{"compound": "CoRuTa6", "space_group": "Pm-3", "method": "optPBE-vdW", "mean density of states in a window of roughly ±0.2 eV centred on EF [states/eV per atom]": 0.717}
{"compound": "C2GePTi4", "space_group": "P-6m2", "system": "using the Hf4GeC2P cell parameters", "method": "rev-vdW-DF2", "remark": "doubtful: the average over energy may be far from the value at the Fermi level itself, and can even change the other way", "mean density of states in a window of roughly ±0.2 eV centred on EF [states/eV per atom]": 0.447}
{"compound": "Ta4W2Ti3", "space_group": "P-3m1", "system": "on the lattice of Ta4W2Mo3", "method": "rev-vdW-DF2", "mean density of states in a window of roughly ±0.2 eV centred on EF [states/eV per atom]": 1.411}
{"compound": "PdPtRhZr", "space_group": "Pmmm", "method": "HSEsol+SOC", "mean density of states in a window of roughly ±0.2 eV centred on EF [states/eV per atom]": 0.584, "mean carrier speed at the Fermi energy [10⁵ m/s]": 4.107}
{"compound": "Mg2Cu3S4Te", "space_group": "R3m", "method": "r2SCAN", "mean density of states in a window of roughly ±0.2 eV centred on EF [states/eV per atom]": 0.642}
{"compound": "IrLu", "space_group": "P63/mmc", "system": "uniaxially strained by +1.2% along [0001]", "method": "r2SCAN", "mean density of states in a window of roughly ±0.2 eV centred on EF [states/eV per atom]": 0.903, "mean carrier speed at the Fermi energy [10⁵ m/s]": 3.445, "E_strain [meV atom⁻¹]": 0.585, "axial stress under uniaxial loading (tensile positive) [GPa]": 0.790}
{"compound": "BaInPtSn2", "space_group": "Imm2", "system": "+1.6% equibiaxial strain in (001)", "method": "r2SCAN", "mean density of states in a window of roughly ±0.2 eV centred on EF [states/eV per atom]": 0.414, "E_strain [meV atom⁻¹]": 3.938, "mean in-plane stress σ∥ (positive = tensile) [GPa]": 1.417}
{"compound": "EuGaSiZn2", "space_group": "I4mm", "method": "PBEsol+D3(BJ)+U", "mean density of states in a window of roughly ±0.2 eV centred on EF [states/eV per atom]": 0.233, "degree of spin polarisation around EF [%]": 3.91, "maximum site-projected spin moment [μB]": 6.699}